[RPBE on rescaled r²SCAN geometries] TaC (Fm-3m, #225), unsupported Ø 1.01 nm nanowire with [100] axial orientation, made, 32 atoms per unit cell, composition Ta16C16, T = 300 K, transport along the wire axis (remark: not checked against measurements): ballistic conductance = 10.0 G₀, area-normalized ballistic conductance = 0.957 ×10¹⁵ S/m², ballistic conductance per area normalized to the bulk value = 1.03, ratio of electrical conductivity to that of the bulk for a common constant relaxation time = 0.701
[ωB97X-D3(BJ)] product complex of the gas-phase protolysis ScCp2Cl + HI → ScCp2I + HCl, 2S+1 = 1: entropy with respect to the infinitely separated reactants (298 K, 1 bar) = -150.2 J/(mol K), total Hirshfeld charge of the reactant 1 fragment = 0.15 e